Calculated properties

Q: What does DFT (r2SCAN) give for Hf3MnNi12 [P4/mmm]?
A: The magnetic moment per atom is 0.34 μB per atom.

Task: estimate the DFT (r2SCAN) result for Re4RhTi5 [P4/mmm].
Answer: average net Bader charge per Ti atom 1.37 e, average net Bader charge per Re atom -1.38 e and average net Bader charge per Rh atom -1.34 e

Task: estimate the r²SCAN+rVV10 result for C22H36CoN6O12 [P-1].
Answer: occupation n_2p per C atom 2.5, C 2p-band center vs. VBM (occupied states) -6.00 eV, occupation n_2p per O atom 4.7 and O 2p-band center vs. VBM (occupied states) -4.66 eV

Task: estimate the r²SCAN+rVV10 result for CeCs2Se4Y [P-3m1].
Answer: distance to the convex hull 5 meV/atom, cohesion energy 4.66 eV/atom and crystal density 5.05 g/cm³

Q: What does DFT (r2SCAN) give for Cu2Pd8Sb [C2/m]?
A: The ε2^inter(0.5 eV) is 87, the ε2^inter(0.75 eV) is 63, the ε2^inter(1 eV) is 47, the ε2^inter(1.25 eV) is 35, the ε2^inter(1.5 eV) is 28 and the ε2^inter(2 eV) is 19.

Task: estimate the r²SCAN+U result for natrochalcite-type Co2H3Mo2NaO10.
Answer: average electron effective mass 6.10 m_e

Task: estimate the r²SCAN+rVV10 result for BiCsSr [P4/nmm].
Answer: m*_DOS (electrons) 0.20 m_e, effective density of states at the conduction band edge at 300 K 2.2e+18 cm^-3, E_CB2 − E_CB1 0.61 eV, hole mass 1.6 m_e, density-of-states mass md* for holes 3.2 m_e and effective density of states at the valence band edge at 300 K 1.5e+20 cm^-3

Task: estimate the DFT (r2SCAN) result for AlHf2Ni2 [Cmmm].
Answer: ε2^inter(3 eV) 15 and ε2^inter(5 eV) 8.9

Task: estimate the DFT (r2SCAN) result for NbMnGe [Pnma].
Answer: plasma energy 2.59 eV, √⟨v_F²⟩ 2.77 ×10⁵ m/s, resistivity–mean free path product (ρλ) 21.9 ×10⁻¹⁶ Ω m², smallest intraband plasma frequency 2.38 eV, ωp,max 2.76 eV and resistivity × MFP along the best axis 19.8 ×10⁻¹⁶ Ω m²

Task: estimate the r²SCAN+rVV10 result for Mg2PbBi2 [P-3m1].
Answer: average net Bader charge per Mg atom 1.50 e, average net Bader charge per Pb atom 0.53 e and average net Bader charge per Bi atom -1.77 e

Task: estimate the r²SCAN+U+rVV10 result for Sn3VBr8 [R-3m].
Answer: largest local spin moment inside an integration sphere 2.61 μB

Q: What does DFT (r2SCAN) give for Cu2MgSi2 [I4/mmm]?
A: The single-crystal elastic constant C11 is 150 GPa, the single-crystal elastic constant C12 is 72.5 GPa, the single-crystal elastic constant C13 is 88.8 GPa, the single-crystal elastic constant C33 is 197 GPa, the single-crystal elastic constant C44 is 26.5 GPa and the single-crystal elastic constant C66 is 21.3 GPa.

Task: estimate the hybrid DFT (HSE06) result for C16H18CuN4O12 [P-1].
Answer: computed minimum direct band gap 3.32 eV

Task: estimate the DFT (r2SCAN) result for CuPaSi [P63/mmc].
Answer: computed energy gap including spin-orbit interaction 0.00 eV

Q: What does r²SCAN+rVV10 give for Ag3HfTe4 [P-43m]?
A: The average net Bader charge per Ag atom is 0.01 e, the average net Bader charge per Hf atom is 1.73 e and the average net Bader charge per Te atom is -0.44 e.

Q: What does DFT (r2SCAN) give for SrRuZnGa2 [P4/mmm]?
A: The average Bader volume of Sr is 20.6 Å³, the average Bader volume of Ru is 22.8 Å³, the average Bader volume of Zn is 21.0 Å³ and the average Bader volume of Ga is 22.7 Å³.

Q: What does DFT (r2SCAN) give for La2Au3Ga [Imm2]?
A: The bare Drude plasma energy is 3.62 eV, the lowest principal unscreened plasma frequency is 3.44 eV, the first (lowest) plasmon energy is 11.34 eV, the plasmonic figure of merit −ε′/ε″ at 633 nm is 0.20, the solar energy absorption of an opaque layer is 41 % and the visible light transmittance of a 10 nm film is 37 %.

Task: estimate the DFT (r2SCAN) result for CaInSnSr [F-43m].
Answer: DOS(EF) (with SOC) 0.58 per eV per atom

Task: estimate the r²SCAN+rVV10 result for C11H11Fe2NO7S2 [P-1].
Answer: formation enthalpy -0.41 eV/atom

Q: What does DFT (r2SCAN) give for CaV2O6 (calcium metavanadate) [C2/m]?
A: The m*_DOS (electrons) is 5.8 m_e, the effective density of states at the conduction band edge at 300 K is 3.5e+20 cm^-3, the E_CB2 − E_CB1 is 0.10 eV, the hole mass is 3.0 m_e, the density-of-states mass md* for holes is 9.3 m_e and the effective density of states at the valence band edge at 300 K is 7.1e+20 cm^-3.

Q: What does DFT (r2SCAN) give for Y2MgAu [P4/mmm]?
A: The distance between the nearest yttrium and gold atoms is 3.11 angstrom and the distance between the nearest yttrium and magnesium atoms is 3.28 angstrom.

Task: estimate the r²SCAN+rVV10 shifted to the HSE06 gap result for C17H19MnO2 [P-1].
Answer: principal index of refraction at λ = 589 nm with vibration direction 43° from c 1.78, refractive index n at 21° from [100] (λ = 589 nm) 1.81 and n(589 nm) at 11° from the b axis 1.87

Task: estimate the DFT (r2SCAN) result for AlCrZr [Imma].
Answer: Cr–Cr nearest-neighbor distance 2.62 angstrom, distance between the nearest chromium and aluminum atoms 2.65 angstrom and distance between the nearest zirconium and chromium atoms 3.09 angstrom

Q: What does DFT (r2SCAN) give for RbTl(H2PO4)2 [P21]?
A: The distance to the convex hull is 3 meV/atom, the cohesion energy is 4.41 eV/atom, the crystal density is 3.84 g/cm³ and the SOC-corrected formation energy is -1.798 eV/atom.